Simulation summary

Task: estimate the GGA-PBEsol result for AuKSe2 in P4/mbm, No. 127.
Answer: calculated direct gap Eg,dir 1.092 eV

Task: estimate the PET-OMat-S (machine-learned potential) result for Co5Pt2Fe2Mn in P4mm, No. 99.
Answer: cell volume per atom 12.3 Å³/atom

Task: estimate the HSE result for PbAu in P63/mmc, No. 194.
Answer: elastic stiffness coefficient c13 50.60 GPa, elastic stiffness coefficient c33 125.8 GPa, elastic stiffness coefficient c44 23.18 GPa, Poisson's ratio νH in the Hill approximation 0.389, longitudinal sound velocity vl (polycrystalline) 2.579 km s⁻¹ and transverse elastic wave velocity in the polycrystal 1.099 km s⁻¹

Q: What does GGA-PBEsol give for RuRb2F6 in P-3m1, No. 164 (fixed Cs2RuF6 cell)?
A: The density of states within about 0.2 eV of the Fermi energy is 0.888 states/eV per atom, the spin polarization around the Fermi energy is -100 %, the elastic stiffness coefficient c11 is 22.28 GPa, the elastic stiffness coefficient c12 is 7.52 GPa, the elastic stiffness coefficient c13 is -1.83 GPa and the elastic stiffness coefficient c33 is 5.40 GPa.